Computed values

Task: estimate the r2SCAN+rVV10 result for one He atom in SiO$_{2}$ in a low-density amorphous state (TS geometry at one supercell's bottleneck, centred 2.83 Å from the nearest atom of the empty host, with a closest He–O contact of 2.85 Å) (remark: the glass is a bond-switching model; what the saddle joins is unconfirmed).
Answer: harmonic wavenumber of the guest with the glass held still (highest mode) 150 cm-1

Q: What does r2SCAN+rVV10 give for one H2O molecule in amorphous Si4O5N2 (at one cell's lowest site, centred 2.66 Å from the nearest atom of the undisturbed glass, closest contact H to O 2.11 Å, at rest) (remark: a learned potential made the glass; for the intact gas, which may also react with the glass)?
A: The harmonic wavenumber of the guest with the glass held still (7th highest mode) is 200 cm-1, the harmonic wavenumber of the guest with the glass held still (8th highest mode) is 170 cm-1 and the harmonic wavenumber of the guest with the glass held still (9th highest mode) is 150 cm-1.

Task: estimate the r2SCAN+rVV10 result for one HF molecule in hydrogenated amorphous silicon carbonitride (SiCN:H) with 21% H (modelled as Si46N32C26H28) (at one cell's lowest site, centred 2.01 Å from the nearest atom of the undisturbed glass, closest contact H to N 1.62 Å, at rest) (remark: the glass is a bond-switching model; for the intact gas, which may also react with the glass).
Answer: harmonic wavenumber of the guest with the glass held still (highest mode) 2580 cm-1, harmonic wavenumber of the guest with the glass held still (2nd highest mode) 1020 cm-1, harmonic wavenumber of the guest with the glass held still (3rd highest mode) 980 cm-1, harmonic wavenumber of the guest with the glass held still (4th highest mode) 230 cm-1, harmonic wavenumber of the guest with the glass held still (5th highest mode) 180 cm-1 and harmonic wavenumber of the guest with the glass held still (6th highest mode) 120 cm-1

Q: What does r2SCAN+rVV10 give for one Ne atom in P2O5-SiO2 glass with an atomic ratio Si:P of 8:1 (model composition Si$_{32}$P$_{4}$O$_{74}$) (solute at rest in its lowest-energy site in one amorphous cell, centred 3.08 Å from the nearest atom of the solute-free host, minimum solute–host separation r(Ne–O) = 3.09 Å) (remark: the glass is a bond-switching model)?
A: The harmonic wavenumber of the guest with the glass held still (highest mode) is 60 cm-1, the harmonic wavenumber of the guest with the glass held still (2nd highest mode) is 40 cm-1 and the harmonic wavenumber of the guest with the glass held still (3rd highest mode) is 40 cm-1.

Task: estimate the r2SCAN+rVV10 result for one H2 molecule in amorphous Al2O3 (at one cell's bottleneck, in a ring of 5 Al and 5 O atoms, centred 1.77 Å from the nearest atom of the undisturbed glass, closest contact H to O 1.76 Å, at the transition state) (remark: a learned potential made the glass).
Answer: harmonic wavenumber of the guest with the glass held still (highest mode) 4010 cm-1, harmonic wavenumber of the guest with the glass held still (2nd highest mode) 1390 cm-1, harmonic wavenumber of the guest with the glass held still (3rd highest mode) 1210 cm-1, harmonic wavenumber of the guest with the glass held still (4th highest mode) 900 cm-1 and harmonic wavenumber of the guest with the glass held still (5th highest mode) 540 cm-1

Q: What does r2SCAN+rVV10 give for one H2O molecule in amorphous InGaZnO4 (at one cell's bottleneck, centred 1.65 Å from the nearest atom of the undisturbed glass, closest contact H to O 1.35 Å, at the transition state) (remark: a learned potential made the glass; bonds of the glass change; for the intact gas, which may also react with the glass; the gas reacts beyond the saddle)?
A: The harmonic wavenumber of the guest with the glass held still (highest mode) is 3480 cm-1, the harmonic wavenumber of the guest with the glass held still (2nd highest mode) is 1940 cm-1, the harmonic wavenumber of the guest with the glass held still (3rd highest mode) is 1480 cm-1, the harmonic wavenumber of the guest with the glass held still (4th highest mode) is 1320 cm-1, the harmonic wavenumber of the guest with the glass held still (5th highest mode) is 890 cm-1 and the harmonic wavenumber of the guest with the glass held still (6th highest mode) is 670 cm-1.

Task: estimate the r2SCAN+rVV10 result for one H2O molecule in a-SiC:H with 42 at.% H (modeled as Si$_{40}$C$_{44}$H$_{60}$) (at rest in the deepest energy well of a single cell, centered 2.12 Å from the closest atom of the undisturbed matrix, with a closest H–H contact of 1.82 Å) (remark: the glass is a bond-switching model).
Answer: harmonic wavenumber of the guest with the glass held still (7th highest mode) 210 cm-1, harmonic wavenumber of the guest with the glass held still (8th highest mode) 170 cm-1 and harmonic wavenumber of the guest with the glass held still (9th highest mode) 130 cm-1

Q: What does r2SCAN+rVV10 give for one He atom in glassy ZrO$_{2}$ (solute at rest in its lowest-energy site in one amorphous cell, centred 2.43 Å from the nearest atom of the solute-free host, minimum solute–host separation r(He–Zr) = 2.48 Å) (remark: a learned potential made the glass)?
A: The harmonic wavenumber of the guest with the glass held still (highest mode) is 390 cm-1, the harmonic wavenumber of the guest with the glass held still (2nd highest mode) is 290 cm-1 and the harmonic wavenumber of the guest with the glass held still (3rd highest mode) is 260 cm-1.

Task: estimate the r2SCAN+rVV10 result for one Xe atom in bridged organosilica glass (SiCOH) with 25% CH$_{2}$ and 75% O bridges (simulated as Si$_{32}$C$_{16}$O$_{48}$H$_{32}$) (TS structure at the bottleneck window of one cell, a ring made up of 11 Si, 3 C and 8 O, centered 1.23 Å from the nearest atom of the guest-free glass, shortest contact r(Xe···H) = 2.44 Å) (remark: the glass is a bond-switching model).
Answer: harmonic wavenumber of the guest with the glass held still (highest mode) 130 cm-1 and harmonic wavenumber of the guest with the glass held still (2nd highest mode) 100 cm-1

Q: What does r2SCAN+rVV10 give for one H2O molecule in glassy Ta$_{2}$O$_{5}$ (solute at rest in its lowest-energy site in one amorphous cell, centred 2.19 Å from the nearest atom of the solute-free host, minimum solute–host separation r(H–O) = 2.04 Å) (remark: a learned potential made the glass; for the intact gas, which may also react with the glass)?
A: The harmonic wavenumber of the guest with the glass held still (highest mode) is 3580 cm-1, the harmonic wavenumber of the guest with the glass held still (2nd highest mode) is 3510 cm-1, the harmonic wavenumber of the guest with the glass held still (3rd highest mode) is 1580 cm-1, the harmonic wavenumber of the guest with the glass held still (4th highest mode) is 730 cm-1, the harmonic wavenumber of the guest with the glass held still (5th highest mode) is 710 cm-1 and the harmonic wavenumber of the guest with the glass held still (6th highest mode) is 460 cm-1.

Q: What does r2SCAN+rVV10 give for one H2O molecule in silicon-rich hydrogenated amorphous silicon nitride (SiN:H) with 13% H (modelled as Si52N56H16) (at one cell's lowest site, centred 1.98 Å from the nearest atom of the undisturbed glass, closest contact H to H 1.79 Å, at rest) (remark: the glass is a bond-switching model; for the intact gas, which may also react with the glass)?
A: The harmonic wavenumber of the guest with the glass held still (highest mode) is 3740 cm-1, the harmonic wavenumber of the guest with the glass held still (2nd highest mode) is 3280 cm-1, the harmonic wavenumber of the guest with the glass held still (3rd highest mode) is 1590 cm-1, the harmonic wavenumber of the guest with the glass held still (4th highest mode) is 840 cm-1, the harmonic wavenumber of the guest with the glass held still (5th highest mode) is 550 cm-1 and the harmonic wavenumber of the guest with the glass held still (6th highest mode) is 450 cm-1.

Q: What does r2SCAN+rVV10 give for one Ar atom in amorphous SiBCN (hydrogen content 8 at.%, cell composition Si$_{28}$B$_{24}$N$_{54}$C$_{8}$H$_{10}$) (at one cell's bottleneck, in a ring of 3 Si, 4 B, 1 C and 6 N atoms, centred 1.37 Å from the nearest atom of the undisturbed glass, closest contact Ar to H 2.17 Å, at the transition state) (remark: the glass is a bond-switching model)?
A: The harmonic wavenumber of the guest with the glass held still (highest mode) is 310 cm-1 and the harmonic wavenumber of the guest with the glass held still (2nd highest mode) is 210 cm-1.